crystal & symmetry & case & method & remark & result \\
\hline
Nb3Si2 & P4/mbm & Hf substituting for Nb (6-fold site), 1 in 18 & optPBE-vdW & - & average DOS within approximately ±0.4 eV of the Fermi level 0.578 states/eV per atom \\
L12 Fe3Ga & - & Ru at the Ga position (RuGa), substituted fraction x = 1/8 & r2SCAN & - & energy of substitution 1.92 eV \\
MgZn3O4 & P21/m & neutral Zn vacancy (site 1 of 3), 32-atom cell, from the pure elements & r2SCAN-L & doubtful: it includes the strain energy of another functional's geometry & formation energy E_f 4.35 eV \\
Co7Pd & P-6m2, No. 187 & - & PBEsol & - & average DOS within approximately ±0.4 eV of the Fermi level 0.916 states/eV per atom; electron spin polarization in an energy window around EF -53.53 %; largest atomic spin magnetic moment 1.708 μB \\